Simulation summary

Zr2Rh5Ge in Pbam was studied in r2SCAN, where its magnitude of the Ge quadrupole coupling constant equals 26.6 MHz and its highest NQR transition frequency for Ge equals 4.19 MHz.
Ta2MnPd8 in C2/m was studied in r2SCAN, where its magnitude of the Mn quadrupole coupling constant equals 15.6 MHz and its highest NQR transition frequency for Mn equals 4.53 MHz.
Within r2SCAN+U, Cu3Ti2Nb2O12 in C2/m is found to have a magnitude of the Nb quadrupole coupling constant of 21.7 MHz and a highest NQR transition frequency for Nb of 3.36 MHz.
Ca3Cr2Si3O12 in Ia-3d was studied in r2SCAN+U, where its magnitude of the O quadrupole coupling constant equals 4.24 MHz and its highest NQR transition frequency for O equals 1.21 MHz.
LaYCu2Ga2 in P-3m1 was studied in r2SCAN, where its magnitude of the Ga quadrupole coupling constant equals 38.3 MHz and its highest NQR transition frequency for Ga equals 19.2 MHz.
Sc3Cu4Ge2 in P-62m was studied in r2SCAN, where its magnitude of the Ge quadrupole coupling constant equals 37.8 MHz and its highest NQR transition frequency for Ge equals 6.31 MHz.
Within r2SCAN, Ti3NbPd2 in P4/mmm is found to have a magnitude of the Pd quadrupole coupling constant of 106 MHz and a highest NQR transition frequency for Pd of 31.7 MHz.
Within r2SCAN, HfTiNi2Ge4 in P4mm is found to have a magnitude of the Ti quadrupole coupling constant of 9.47 MHz, a highest NQR transition frequency for Ti of 2.03 MHz, a nickel electric field gradient (Vzz) of 0.80 ×10²¹ V/m², an EFG asymmetry parameter η at the Ni site of 0.40, a magnitude of the Ni quadrupole coupling constant of 3.13 MHz and a highest NQR transition frequency for Ni of 1.61 MHz.
Within r2SCAN+U, Zn2CoPoO6 in C2/c is found to have a magnitude of the Co quadrupole coupling constant of 97.5 MHz, a highest NQR transition frequency for Co of 19.3 MHz, a polonium electric field gradient (Vzz) of -12.7 ×10²¹ V/m² and an EFG asymmetry parameter η at the Po site of 0.08.
Within r2SCAN, LaGaSnGe in Pmmm is found to have a magnitude of the Ga quadrupole coupling constant of 23.4 MHz, a highest NQR transition frequency for Ga of 12.1 MHz, a tin electric field gradient (Vzz) of 16.0 ×10²¹ V/m², an EFG asymmetry parameter η at the Sn site of 0.66, a germanium electric field gradient (Vzz) of 12.5 ×10²¹ V/m² and an EFG asymmetry parameter η at the Ge site of 0.48.
CaYbAsCl in R3m was studied in r2SCAN+rVV10, where its magnitude of the As quadrupole coupling constant equals 34.2 MHz, its highest NQR transition frequency for As equals 17.1 MHz, its chlorine electric field gradient (Vzz) equals -2.95 ×10²¹ V/m², its EFG asymmetry parameter η at the Cl site equals 0.00, its magnitude of the Cl quadrupole coupling constant equals 5.82 MHz and its highest NQR transition frequency for Cl equals 2.91 MHz.
RbLiMoCl6 in C2 was studied in r2SCAN+U+rVV10, where its magnitude of the Li quadrupole coupling constant equals 0.033 MHz, its highest NQR transition frequency for Li equals 0.017 MHz, its molybdenum electric field gradient (Vzz) equals -14.8 ×10²¹ V/m², its EFG asymmetry parameter η at the Mo site equals 0.04, its magnitude of the Mo quadrupole coupling constant equals 7.86 MHz and its highest NQR transition frequency for Mo equals 2.36 MHz.
Hf3TaN in Pmn21 was studied in r2SCAN, where its magnitude of the N quadrupole coupling constant equals 0.107 MHz and its highest NQR transition frequency for N equals 0.096 MHz.
Within r2SCAN+rVV10, Ag2InAsSe4 in P1 is found to have a magnitude of the As quadrupole coupling constant of 77.4 MHz and a highest NQR transition frequency for As of 39.0 MHz.
Within r2SCAN, BaMg2CoGa in P4/mmm is found to have a magnitude of the Mg quadrupole coupling constant of 15.8 MHz, a highest NQR transition frequency for Mg of 4.60 MHz, a cobalt electric field gradient (Vzz) of 1.06 ×10²¹ V/m², an EFG asymmetry parameter η at the Co site of 0.00, a magnitude of the Co quadrupole coupling constant of 10.8 MHz and a highest NQR transition frequency for Co of 2.31 MHz.
Re2N in P63/mmc was studied in r2SCAN, where its magnitude of the N quadrupole coupling constant equals 0.968 MHz and its highest NQR transition frequency for N equals 0.726 MHz.